According to PBEsol ΔSCF on r²SCAN+rVV10 geometries, a Ti atom (in C6H18N3Ti; bonded to 3 N, and to 3 N of the surface) of the adsorbed product of the step N-Ti(NEtMe)3* + NH3 → N-Ti(NH2)(NEtMe)2* + HNEtMe (earlier: Ti(NEtMe)4 binds at N-H and loses NEtMe as HNEtMe) on TiN(111) with NH adsorbed at 100% of the lattice positions that the next N atoms would occupy (coverage 1.08 per nm²) (remark: not checked against measurements; an idealized termination; the product may have lower forms; less sure for a transition metal in a compound) has a core-level Ti 2p3/2 binding-energy shift (relative to Ti bonded to 4 N in gaseous Ti(NEtMe)4, after adding the adsorbate-free surface's work function) of -2.07 eV. At the PBE0-D3(BJ)/SMD//B3LYP-D4 level, the reaction of HCl with GaCl2(H2O)–PH2 (model compound for GaP) that cleaves the Ga–P linkage in aqueous solution (3 further explicit waters, etchant at 1 mol/L, its parts already together, a path on which the metal first binds the new group) (remark: this method missed its lab check; the vibrations don't confirm a saddle; includes the metal's uptake of water; the metal may hold too few waters) shows a relative free energy of TS2 at 25 °C (Ga-Cl bond formation, separated reactants taken as zero) of 15.1 kJ mol⁻¹. According to r²SCAN + transition-state theory, interstitial H in amorphous In-Ga-Zn oxide (In:Ga:Zn = 5:1:3) (mean over samples) (remark: a learned potential made the glass; the activation energy is too high, to judge by measurements) has a log10 defect diffusivity (cm²/s), 100 °C, EF at conduction band minimum, trapping at q = -1 of -18.8, a log10 defect diffusivity (cm²/s), 200 °C, EF at conduction band minimum, trapping at q = -1 of -15.1 and a log10 defect diffusivity (cm²/s), 300 °C, EF at conduction band minimum, trapping at q = -1 of -12.7. According to r²SCAN, an extra La atom in amorphous SiO2 of ordinary density, built by bond switching (mean over cells' lowest sites) (remark: not checked against measurements; the glass is a bond-switching model) has a charge-state transition level (3+/2+) referenced to the VBM of 2.19 eV, a charge-state transition level (2+/+) referenced to the VBM of 2.54 eV and a charge-state transition level (+/0) referenced to the VBM of 5.02 eV.